DFT results

carbon dioxide-III, at 4 GPa / LDA / lowest optical phonon at the zone centre (negative if imaginary): 102.4 cm⁻¹
MnFeCo3Ni3 [Cmmm] / GGA-PBEsol / bulk modulus: 188 GPa
tetragonal Ni3GeTe4 [I-42m, No. 121] / PET-OMat-S (machine-learned potential) / elastic constant C44: 13.87 GPa / Poisson's ratio (Hill average): 0.420 / longitudinal speed of sound in a polycrystal: 3.443 km/s / transverse speed of sound in a polycrystal: 1.275 km/s / elastic Debye temperature: 147.4 K
LiNbO3-type ZnGeO3 [R3c] / TASK / hole mass (harmonic mean over directions): 2.604 m_e
Pb5H10N2Te2 [C2/c], at 6 GPa / HSE / computed smallest direct gap: 1.159 eV / hole mass (harmonic mean over directions): 0.652 m_e
trigonal CaMg2AsSb [P3m1, No. 156] / r2SCANh / computed smallest direct gap: 2.024 eV
tetragonal Y3Pd2Mg [P4/mmm, No. 123] / SevenNet-0 (machine-learned potential) / volume: 23.7 Å³/atom
MgHgZn4Te6 [P3m1] / PET-OMat-S+D3(BJ) (machine-learned potential) / shear modulus (Hill average): 16.95 GPa / Young's modulus (Hill average): 45.01 GPa / elastic constant C11: 65.84 GPa / elastic constant C12: 34.40 GPa / elastic constant C13: 26.20 GPa / elastic constant C33: 87.57 GPa
B2AsSb [Aem2] / GGA-PBEsol / formation energy: 0.21 eV/atom
cubic ZnCdAl4O8 [F-43m, No. 216], at 8 GPa / r²SCAN / volume: 9.6 Å³/atom
orthorhombic NaB6C [Amm2, No. 38], biaxial ε_∥ = +1%, (001) plane / HSE / lattice constant a: 4.782 Å / lattice constant b: 9.570 Å / lattice constant c: 5.672 Å / density: 2.555 g/cm³ / mean distance to the nearest neighbour: 1.755 Å / shortest distance from B to its first shell of neighbours: 1.591 Å
tetragonal WNi4Al3 [I4/mmm, No. 139], -2% [001] uniaxial strain / r2SCAN+rVV10 / volume: 12.2 Å³/atom
trigonal Sn4Ge2STe5 [P3m1, No. 156] / r²SCAN / volume: 29.9 Å³/atom
cubic HfFePb2O6 [Fm-3m, No. 225] / r²SCAN / magnetic moment: 0.40 μB/atom
tetragonal ScNbMn4 [P4/mmm, No. 123] / PET-OMat-S (machine-learned potential) / shear modulus (Hill average): 68.81 GPa / Young's modulus (Hill average): 179.9 GPa / elastic constant C11: 286.9 GPa / elastic constant C12: 104.4 GPa / elastic constant C13: 104.2 GPa / elastic constant C33: 212.4 GPa
orthorhombic WCo5 [Amm2, No. 38] / r²SCAN / density of states within about 0.2 eV of the Fermi level: 0.884 states/eV per atom / spin polarisation near the Fermi level: -37.16 % / largest spin moment on one atom: 1.889 μB